First-principles data

| Crystal | System | Functional | Remark | Removal energy (at the easiest site found, with any ligands taken from the surface) [eV] |
|---|---|---|---|---|
| Si(110):H, one H on each top Si atom, after substituting Br for 9.6 H per nm² | removal of one surface atom as SiBr4(g), 1.25 nm² surface cell | HSE06//r2SCAN+rVV10 | not checked against measurements; a rebuilt layer, which a real surface needn't reach; an upper bound | 3.25 |
| α-quartz SiO2(0001) with 9.7 geminal silanols per nm², after replacing 6.3 OH per nm² by Cl | removal of one surface atom as SiCl4(g), 1.44 nm² cell | HSE06//r2SCAN+rVV10 | not checked against measurements; an upper bound | 3.42 |
| rearranged surface-fluorinated wz-ZnO(10-10) slab bearing F, with a further 2 F substituted for each of 0.7 O atoms per nm² | removal of one surface atom as ZnF2(g), 1.34 nm² surface cell | r2SCAN+rVV10 | not checked against measurements; a rebuilt layer, which a real surface needn't reach; an upper bound | 3.29 |
| bare NiAl(110) following iodine adsorption, 13.0 × 10¹⁴ cm⁻² I added | removal of one surface atom as NiI2(g), 0.92 nm² surface cell | RPBE//r2SCAN+rVV10 | not checked against measurements; a rebuilt layer, which a real surface needn't reach; an upper bound | -0.20 |
| initially bare Pt(110), after adsorbing 6.9 Cl per nm² | removal of one surface atom as PtCl4(g), 0.87 nm² cell | r2SCAN+rVV10 | not checked against measurements; an upper bound; its electronic state is in doubt; r2SCAN+rVV10's magnetism here may be an artefact | 6.31 |
| 4H-SiC(0001), with one H on each top Si atom, after replacing 6.1 H per nm² by F | removal of one surface atom as SiF4(g), 0.98 nm² surface cell | RPBE//r2SCAN+rVV10 | not checked against measurements; an upper bound; on the hexagonally stacked one of this polytype's two terraces | 7.86 |
| initially unpassivated iridium (100) surface with hydrogen adsorbed to an areal density of 10.2 atoms/nm² | removal of one surface atom as Ir(g), 1.18 nm² surface cell | r2SCAN+rVV10 | not checked against measurements; an upper bound | 8.25 |
| surface formed by adsorbing HCl on bare AlN(10-10) at an areal density of 6.5 nm⁻² | removal of one surface atom as AlCl3(g), 0.93 nm² surface cell | HSE06//r2SCAN+rVV10 | not checked against measurements; an upper bound | 5.60 |
| initially unpassivated molybdenum (110) surface with fluorine adsorbed to an areal density of 28.6 atoms/nm² | removal of one surface atom as MoF4(g), 0.84 nm² surface cell | r2SCAN+rVV10 | not checked against measurements; a rebuilt layer, which a real surface needn't reach; an upper bound | 2.79 |
| originally adsorbate-free amorphous InGaZnO4 following an uptake of 6.0 HBr per nm² | removal of one surface atom as H2O(g), 1.16 nm² surface cell | RPBE//r2SCAN+rVV10 | not checked against measurements; a rebuilt layer, which a real surface needn't reach; an upper bound; one patch of a glass that a learned potential made | 0.81 |
| hydroxylated m-HfO2(001) (7.6 bridging OH/nm²) after adsorption of 5.7 HCl/nm² | removal of one surface atom as H2O(g), 1.05 nm² surface cell | RPBE//r2SCAN+rVV10 | not checked against measurements; a rebuilt layer, which a real surface needn't reach; an upper bound | 0.48 |
| initially unpassivated silver (100) surface with chlorine adsorbed to an areal density of 9.0 atoms/nm² | removal of one surface atom as AgCl(g), 1.33 nm² surface cell | rev-vdW-DF2//r2SCAN+rVV10 | not checked against measurements; a rebuilt layer, which a real surface needn't reach; an upper bound | 2.13 |
| initially unpassivated aluminum (110) surface with bromine adsorbed to an areal density of 13.3 atoms/nm² | removal of one surface atom as AlBr(g), 0.90 nm² surface cell | RPBE//r2SCAN+rVV10 | not checked against measurements; a rebuilt layer, which a real surface needn't reach; an upper bound | 1.80 |
| HF-adsorbed hydroxylated hexagonal La2O3(0001) (1.7 HF nm⁻², rearranged OH termination) | removal of one surface atom as H2O(g), 1.20 nm² surface cell | r2SCAN+rVV10 | not checked against measurements; a rebuilt layer, which a real surface needn't reach; an upper bound | 1.16 |
| initially bare bixbyite In2O3(111) surface at an adsorbed HBr coverage of 6.8 nm⁻² | removal of one surface atom as InBr3(g), 1.78 nm² surface cell | rev-vdW-DF2//r2SCAN+rVV10 | not checked against measurements; a rebuilt layer, which a real surface needn't reach; an upper bound | 1.69 |
| initially unpassivated tungsten (110) surface with oxygen adsorbed to an areal density of 14.2 atoms/nm² | removal of one surface atom as WO3(g), 0.85 nm² surface cell | rev-vdW-DF2//r2SCAN+rVV10 | not checked against measurements; an upper bound | 8.97 |
| initially bare InP(110), after adsorbing 8.2 F per nm² | removal of one surface atom as InF3(g), 1.47 nm² cell | rev-vdW-DF2//r2SCAN+rVV10 | not checked against measurements; a rebuilt layer, which a real surface needn't reach; an upper bound | 3.24 |
| initially bare Ru(10-10), after adsorbing 6.5 O per nm² | removal of one surface atom as RuO3(g), 0.92 nm² cell | r2SCAN+rVV10 | not checked against measurements; an upper bound; r2SCAN+rVV10's magnetism here may be an artefact | 8.68 |
| initially bare Ge(100), with buckled dimers (p(2×2)), after adsorbing 3.1 HCl per nm² | removal of one surface atom as GeCl2(g), 1.28 nm² cell | r2SCAN+rVV10 | not checked against measurements; an upper bound | 4.43 |
| initially bare Si0.5Ge0.5(100), with buckled dimers (p(2×2)), after adsorbing 1.6 Br per nm² | removal of one surface atom as SiBr(g), 1.23 nm² surface cell | r2SCAN+rVV10 | not checked against measurements; an upper bound; one random arrangement of the alloy | 5.07 |
| TiN(100), initially unterminated, after 2.8 N/nm² were exchanged for 3 F each | removal of one surface atom as NF3(g), 0.71 nm² surface cell | r2SCAN+rVV10 | not checked against measurements; a rebuilt layer, which a real surface needn't reach; an upper bound | 18.58 |
| rearranged form of bare β-Si3N4(0001), after replacing 2.0 N per nm² by 3 F each | removal of one surface atom as SiF4(g), 1.50 nm² cell | HSE06//r2SCAN+rVV10 | not checked against measurements; a rebuilt layer, which a real surface needn't reach; an upper bound | 10.17 |
| hydroxylated bixbyite Y2O3(111) slab with 3.1 OH_br per nm² plus 2.1 adsorbed HF per nm² | removal of one surface atom as H2O(g), 1.94 nm² surface cell | HSE06//r2SCAN+rVV10 | not checked against measurements; an upper bound | 1.33 |
| bare RuAl(110) following hydrogen adsorption, 16.0 × 10¹⁴ cm⁻² H added | removal of one surface atom as AlH3(g), 1.00 nm² surface cell | r2SCAN+rVV10 | not checked against measurements; an upper bound; r2SCAN+rVV10's magnetism here may be an artefact | 6.92 |